{"formula": "rutile SnO₂", "case": "substitutional copper on the tin site, charge 0, spin 3/2, about C2v symmetry, nucleus: Cu with 6 O at 1.92 to 2.08 Å, part of the defect and with the most spin", "xc": "PBEsol on HSE06 geometries", "remark": "transition-metal guests' couplings missed their lab check; the ground state is unsure; much of the isotropic part may be the PAW potential's error; the orbital term is left out, and may be large", "⁶³Cu isotropic hyperfine constant [MHz]": -126}
{"formula": "diamond cubic Si", "sg": "Fd-3m", "case": "Sn on Si's site next to interstitial Cu, charge 0, spin 1/2, about C2v symmetry, nucleus: Cu with 9 Si at 2.44 to 2.79 Å and 1 Sn at 2.77 Å, part of the defect and with the most spin", "xc": "PBEsol on HSE06 geometries", "remark": "transition-metal guests' couplings missed their lab check; probably depends on the cell's size", "⁶³Cu isotropic hyperfine constant [MHz]": 1231, "⁶³Cu anisotropic hyperfine constant b (A∥ = a + 2b) [MHz]": 0.09}
{"formula": "wurtzite ZnO", "sg": "P63mc", "case": "Cu on Zn's site next to Mg on Zn's site, charge +1, spin 1, about C1 symmetry, nucleus: Cu with 4 O at 1.89 to 1.90 Å, part of the defect and with the most spin", "xc": "r2SCAN on HSE06 geometries", "remark": "transition-metal guests' couplings missed their lab check; much of the isotropic part may be the PAW potential's error; the orbital term is left out, and may be large", "⁶³Cu isotropic hyperfine constant [MHz]": -192}
{"formula": "monoclinic HfO₂", "sg": "P2₁/c, No. 14", "case": "pair made of substitutional calcium on the hafnium site and copper at an interstitial site, charge 0, spin 1/2, about C1 symmetry, nucleus: Cu with 4 O at 1.90 to 1.94 Å, 1 Ca at 2.52 Å and 1 Hf at 2.58 Å, part of the defect and with the most spin", "xc": "r2SCAN on HSE06 geometries", "remark": "transition-metal guests' couplings missed their lab check; much of the isotropic part may be the PAW potential's error; the orbital term is left out, and may be large", "⁶³Cu isotropic hyperfine constant [MHz]": -346}